DFT results

* amorphous carbon-doped silicon oxide (SiCOH) with a methyl/Si molar ratio of one third (represented by Si₃₀C₁₀O₅₅H₃₀), reaction Si-O + H2 → Si-H + H-O of one molecule with one Si-O bond, at one 1.6 Å bond picked as typical, with the attacked Si bonded to 4 O, and the leaving O to 2 Si at an angle of 164° to the bond: PBE0-D3(BJ) on r2SCAN+rVV10 geometries (remark: the same calculation in r2SCAN+rVV10 missed its lab check on reaction energies; the glass is a bond-switching model) reaction energy ΔE referenced to the isolated molecule and the bare glass, negative if favorable 1.17 eV
* dissociation of adsorbed SiBr₃I into adsorbed SiBr₃ and adsorbed I on the Si-terminated (021) surface of C49-TiSi₂ (indexed with a < c < b): optB88-vdW//rev-vdW-DF2 (remark: the same calculation in rev-vdW-DF2 missed its lab check) forward activation barrier from the adsorbed reactant 0.01 eV, energy of the activated complex relative to the reactant in the gas phase -0.69 eV
* an adlayer of acac on Sc/Si-terminated ScSi(010) (axes c < a < b), 1.6 nm² cell, acac: acetylacetonate: rev-vdW-DF2 (remark: the program warned about an electronic state; may be far too high, as forms that rebuild the surface were set aside) WF at 4.4 per nm² 2.74 eV, mean net charge per adsorbate from Bader analysis, coverage 4.4 per nm² -0.86 e
* Al interstitial in a-Ta₅₀N₃₂O₁₈, relaxed from the largest voids, mean over sites: r2SCAN meta-GGA (remark: not checked against measurements; a learned potential made the glass; the glass settled further at some sites) heat of solution relative to bulk Al -0.21 eV
* reaction Hf(SH)₃(g) + e⁻ → Hf(SH)₂⁺(g) + SH⁻(g) + e⁻: r2SCAN-D4//ωB97X-D3(BJ) (remark: not checked against measurements) thermodynamic energy threshold E_thr at 0 K 8.79 eV
* N diffusing outward at the Ir(111) surface, 1.7 N atoms/nm², from its most stable site up to 2.15 Å deep to that on the surface: r2SCAN+rVV10 + harmonic transition-state theory on rescaled rev-vdW-DF2 geometries and vibrations log₁₀(k/s⁻¹) at 200 °C 11.8, log₁₀(k/s⁻¹) at 300 °C 12.1, log₁₀(k/s⁻¹) at 400 °C 12.2
* the reaction SiCl2* → SiCl* + Cl* on Si-terminated MnP-type RhSi(011) (axes b < a < c): optB88-vdW//rev-vdW-DF2 (remark: the same calculation in rev-vdW-DF2 missed its lab check) forward activation barrier from the adsorbed reactant 0.30 eV, energy of the activated complex relative to the reactant in the gas phase -2.36 eV
* the aqueous equilibrium [GaCl3(H2O)] ⇌ [GaCl3(OH)]⁻ + H⁺: ωB97M-V/SMD//B3LYP-D4 with 12 explicit outer waters (remark: this method missed its lab check; the method's mean absolute error on like measurements is 1.6 log units) pK_a at 25 °C 1.7, standard molar Gibbs energy of reaction at 25 °C 9.7 kJ mol⁻¹
* P-for-Ni substitution at the (110) twin interface in MnP-type NiSi, substituting on the most open Ni site, one solute atom per 0.68 nm²: r2SCAN meta-GGA (remark: not checked against measurements) solute segregation energy, referenced to a substitutional site in bulk NiSi (negative values favour segregation) -0.10 eV
* the aqueous cleavage of the Si-O bond of Si(OH)2-O in the ring Si(OH)2O(Si(OH)2O)2 (a cluster model of strained SiO2) by HF, 3 further explicit waters, etchant at 1 mol/L, associative path: r2SCAN-D4/SMD//B3LYP-D4 (remark: this method missed its lab check) reactant-complex free energy at 25 °C, referenced to the free reactants 2.5 kJ mol⁻¹, G_rel of the Si–F bond-forming, H-transfer transition state TS1 (25 °C, zero at separated reactants) 37.9 kJ mol⁻¹, G(adduct intermediate) − G(separated reactants) at 25 °C 28.4 kJ mol⁻¹, ΔG_TS2 (Si-O breaking + H transfer, T = 25 °C, relative to the free reactants) 31.3 kJ mol⁻¹, product-complex free energy at 25 °C, referenced to the free reactants -8.9 kJ mol⁻¹
* Ti,C-codoped wurtzite AlN with 8.33% of the cation sites occupied by Ti and 8.33% of the anion sites by C, stress-free, one quasi-random Al44Ti4C4N44 cell: HSE06 hybrid DFT (remark: this method missed its lab check) calculated E_gap (counting any defect levels) 4.0 eV
* amorphous Ga-Zn oxide (Ga:Zn = 1:5), Zn atom (bonded to 4 O; to 3 O without the defect; 3.78 Å from the defect) at an O vacancy (charge 0; the missing O was bonded to 4 Zn; nearest metals Zn at 1.5 Å, Zn at 1.6 Å, Zn at 2.3 Å, Zn at 2.4 Å and Zn at 3.6 Å): HSE06 on r2SCAN geometries (remark: such values missed their lab check; a learned potential made the glass) ⁶⁷Zn NQCC (C_Q) 41.4 MHz
* Sn in place of one Rh atom in the top plane of the Rh(110) surface: rev-vdW-DF2 z(Sn) − z(top atoms of clean surface) 0.33 Å, off-center displacement of Sn 0.33 Å, distance from the tin atom to its nearest rhodium neighbor 2.73 Å, q_Bader(Sn) 0.56 e, maximum displacement of the host atoms 0.04 Å
* the reaction Ru(acac)3* → Ru(CH3C(O)CC(CH3)O)(acac)2* + H* on Ru/Si-terminated CsCl-type RuSi(110), acac: acetylacetonate: harmonic transition-state theory on RPBE//rev-vdW-DF2 (remark: the barrier may be too low, as DFT didn't follow the whole path) log₁₀(k_−1/s⁻¹), reverse step, per site with θ = 1 for each reacting adsorbate, T = 300 °C -3.5, log₁₀ of the surface reaction probability per collision from the gas phase at 300 °C -34.3
* Si(100)-(2×1):I with one I on each dimer atom, etch step (*Si)2(*SiI)SiI + I2(g) → (*Si)2SiI2 + *SiI2 (I2 breaking the Si-Si dimer bond), 1.18 nm² cell: HSE06-D3(BJ)//r2SCAN+rVV10 (remark: r2SCAN+rVV10 missed its lab check on barriers; a lower path may exist; includes the strain of a crowded layer) activation barrier relative to the adsorbed state 2.92 eV, TS energy relative to separated reactants 2.47 eV
* the gas-phase dissociative ionization e⁻ + MnO3 → MnO2 + O⁺ + 2 e⁻: CCSD(T)//ωB97X-D3(BJ) (remark: not checked against measurements; some of this molecule's thresholds have a large triples correction; spin-contaminated) thermodynamic energy threshold E_thr at 0 K 17.62 eV
* MoH⁻ + H dissociation channel of electron attachment to an isolated MoH₂ molecule: PBE0-D3(BJ)//ωB97X-D3(BJ) (remark: not checked against measurements; a ground state's spin is unsure) thermodynamic energy threshold E_thr at 0 K 1.95 eV
* amorphous In-Ga-Zn-O (In:Ga:Zn = 2:1:1), Ga atom (bonded to 4 O and 1 H; to 4 O without the defect; 1.71 Å from the defect) at an O vacancy holding one H (charge -1; as H on metal; the missing O was bonded to 2 Ga and 1 Zn; nearest metals Ga at 1.7 Å, Ga at 1.9 Å, Zn at 2.4 Å, Ga at 2.6 Å and Ga at 3.7 Å): HSE06 on r2SCAN geometries (remark: such values missed their lab check; a learned potential made the glass; the structure isn't a minimum in HSE06; metals trap two of the electrons, and in HSE06 such forms are almost never as stable as charge +1) ⁷¹Ga C_Q -11.8 MHz
* amorphous Ga-Zn oxide (Ga:Zn = 2:1), Zn atom (bonded to 4 O; 3.72 Å from the defect) at an O vacancy holding one H (charge -1; as H on metal; the missing O was bonded to 2 Ga and 2 Zn; nearest metals Ga at 1.1 Å, Ga at 1.7 Å, Zn at 2.5 Å, Ga at 3.2 Å and Zn at 3.4 Å): r2SCAN meta-GGA (remark: not checked against measurements; a learned potential made the glass; metals trap two of the electrons, and in HSE06 such forms are almost never as stable as charge +1; includes a lasting rearrangement of the glass; without the cell's charged background, about 0.2 eV higher per unit of positive charge; with the core hole its sign may differ) ΔEB(Zn 1s, initial state) with respect to the pristine-film Zn average 0.22 eV, initial-state Zn 1s core-level binding energy shift relative to the same atom in the defect-free structure 0.15 eV
* pristine W(110), reaction Hf(NMe2)4 → C8H23HfN4* + H* (by C-H scission; Hf(NMe2)4 = tetrakis(dimethylamido)hafnium), 1.13 nm² cell: optB88-vdW//r2SCAN+rVV10 (remark: not checked against measurements) energy change of reaction from isolated reactants to adsorbed products -3.96 eV
* gaseous SiFBr2, name: dibromofluorosilyl radical: B2GP-PLYP-D3(BJ)//ωB97X-D3(BJ) (remark: not checked against measurements) vertical ionisation energy (VIE) 9.10 eV, E(neutral) − E(anion) with both at the neutral equilibrium geometry 1.93 eV, electron affinity E(optimized neutral) − E(optimized anion) 2.90 eV, anion vertical electron detachment energy (VEDE) 3.67 eV
* decomposition of surface-bound N₂H₄ to 2 surface-bound NH₂ fragments on the Ru(101̄5) facet: rev-vdW-DF2 (remark: this method missed its lab check) forward activation barrier from the adsorbed reactant 0.30 eV, energy of the activated complex relative to the reactant in the gas phase -1.74 eV
* ZrSiO4 (I41/amd), interstitial H, charge +1: r2SCAN meta-GGA (remark: such values missed their lab check, which had only other elements) defect-induced change in the 3d binding energy of one zirconium atom 2.6 Å from the center of the defect (initial-state model, relative to the perfect crystal) 0.44 eV, defect-induced change in the 3d binding energy of one zirconium atom 2.9 Å from the center of the defect (initial-state model, relative to the perfect crystal) 0.44 eV, defect-induced change in the 3d binding energy of one zirconium atom 3.0 Å from the center of the defect (initial-state model, relative to the perfect crystal) 0.28 eV
* quartz (SiO₂) (P3₂21), vanadium at the Si position: r2SCAN meta-GGA Bader charge on V for defect charge state q = +1 2.37 e, Bader charge on V for defect charge state q = 0 2.19 e, Bader charge on V for defect charge state q = -1 1.94 e